Simulation summary

According to r²SCAN+rVV10, CsReBr6 [C2/c, monoclinic] has an EFG tensor eigenvalue Vzz for Cs of -1.67 ×10²¹ V/m², an asymmetry parameter η of the Cs EFG tensor of 0.24, a magnitude of CQ(Cs) of 0.138 MHz, a highest pure quadrupole resonance frequency of cesium of 0.029 MHz, an EFG tensor eigenvalue Vzz for Re of 8.90 ×10²¹ V/m² and an asymmetry parameter η of the Re EFG tensor of 0.61.
At the r²SCAN+U+rVV10 level, Rb2NiBr4Cl2 [I4/mmm, tetragonal] shows an EFG tensor eigenvalue Vzz for Cl of 21.8 ×10²¹ V/m², an asymmetry parameter η of the Cl EFG tensor of 0.00, a magnitude of CQ(Cl) of 43.1 MHz and a highest pure quadrupole resonance frequency of chlorine of 21.6 MHz.
According to DFT (r2SCAN), NbWMo2B4 [Amm2, orthorhombic] has an EFG tensor eigenvalue Vzz for Mo of 2.08 ×10²¹ V/m², an asymmetry parameter η of the Mo EFG tensor of 0.61, a magnitude of CQ(Mo) of 1.11 MHz and a highest pure quadrupole resonance frequency of molybdenum of 0.312 MHz.
According to DFT (r2SCAN), Li3Pd4Ga2 [P-3m1, trigonal] has an EFG tensor eigenvalue Vzz for Ga of 2.75 ×10²¹ V/m², an asymmetry parameter η of the Ga EFG tensor of 0.00, a magnitude of CQ(Ga) of 11.4 MHz and a highest pure quadrupole resonance frequency of gallium of 5.68 MHz.